Computed values

r²SCAN predicts that an O atom (bonded to 1 In and 3 Zn; 3.66 Å from the defect) at an O vacancy (charge 0; the missing O was bonded to 4 Zn; nearest metals Zn at 1.7 Å, Zn at 1.8 Å, Zn at 2.0 Å, Zn at 2.1 Å and Zn at 2.8 Å) in amorphous In-Ga-Zn oxide (In:Ga:Zn = 1:1:4) (remark: not checked against measurements; a learned potential made the glass; with the core hole its sign may differ) has an O 1s XPS binding energy shift (initial-state approximation) referenced to the mean of all O sites in the defect-free film of 0.17 eV and an initial-state chemical shift of the O 1s XPS binding energy from the same atom's defect-free value of -0.01 eV.

PBE0-D3(BJ)//ωB97X-D3(BJ) gives the gas-phase electron-impact dissociative ionization Pd(CO) + e⁻ → CO⁺ + Pd + 2e⁻ (remark: not checked against measurements) a thermodynamic energy threshold E_thr at 0 K of 15.95 eV.

rev-vdW-DF2 predicts that SiBr3Cl adsorbed on Si-terminated TaSi2(10-12) (remark: this method missed its lab check) has an adsorption energy ΔE_ads (exothermic negative) of -0.51 eV and a formation energy relative to HCl(g), SiH4(g), HBr(g) and H2(g) of -3.54 eV.

RPBE predicts that Si substituting for Co at the coincidence interface of Si-terminated CoSi2(111) with Si-terminated 3C-SiC(111) (one antisite atom per 1.10 nm², 9:13 coincidence of surface cells, 13.9° rotation, SiC strained by 1.5% and 1.5%) (remark: the same calculation in r2SCAN missed its lab check; an idealized interface, with no sites tried inside the SiC) has a negative of the Rice–Wang embrittling potency for an antisite atom on the CoSi2 fracture surface of -1.28 eV.

harmonic transition-state theory on rev-vdW-DF2 gives cleavage of fluorine from surface-bound SiF3N(CH3)2, with SiF2N(CH3)2 and F both staying adsorbed, on tetragonal MoSi2(112) terminated by silicon (remark: this method missed its lab check on barriers) a log10 of the rate constant of the forward reaction in s⁻¹ at 200 °C of 6.2, a log10 of the rate constant of the forward reaction in s⁻¹ at 300 °C of 7.1, a log10 of the rate constant of the forward reaction in s⁻¹ at 400 °C of 7.7, a log10 of the reverse rate constant in s⁻¹ at 300 °C, per site at unit coverages of -1.8 and a log10 of the reactive sticking coefficient at 300 °C of -4.2.

r2SCAN+rVV10 gives the reaction NH2* + BuCCH → C6H9* + NH3 (BuCCH = 1-hexyne) on NH2/NH-terminated amorphous Si3N4 (4.3 NH2/nm², 4.3 NH/nm²) (cell footprint 1.16 nm²) (remark: not checked against measurements; its edge-sharing tetrahedra may be unusually reactive; one patch of a glass that a learned potential made; the slab has a lower form) an adsorbed-product state energy with respect to the isolated reactants of -0.35 eV, an overall reaction energy, separated reactants to separated products of 0.01 eV and an energy required to desorb the gaseous product of 0.36 eV.

r2SCAN + SOC + Boltzmann transport with a constant relaxation time gives NbNiSi in Pnma (geometry optimized at the r²SCAN level, axis convention b < a < c) (remark: the same calculation in r2SCAN missed its lab check on Hall coefficients for a constant mean free path; a component's sign depends on the scattering that is assumed) an initial slope dρ_H/dB of the ordinary Hall resistivity for B ∥ a at 295 K (negative if electron-like) of -5.04 ×10⁻¹⁰ m³/C, an ordinary low-field Hall coefficient R_H for B ∥ b at 295 K (negative for electrons) of -2.11 ×10⁻¹⁰ m³/C, a R_H (ordinary, B → 0, B ∥ c, T = 295 K, negative if electron-like) of -5.93 ×10⁻¹⁰ m³/C and a directional mean of the ordinary Hall coefficient for ω_cτ ≪ 1 at 295 K (R_H < 0 for electrons) of -4.36 ×10⁻¹⁰ m³/C.

r2SCAN+rVV10 predicts that the etch step (*O)3Si(NH2) + HF(g) + H2O(g) → (*O)2SiF(NH2) + *OH + H2O(g) (HF breaking the Si-O back bond, with H2O as the proton's relay) on α-cristobalite SiO2(101) surface with 4.9 single silanols/nm² (computational cell spanning 1.63 nm² in the surface plane) has an outward dipole difference per cell, μ_final − μ_initial, between the surfaces after and before the step, with any gaseous product desorbed of 0.01 e Å.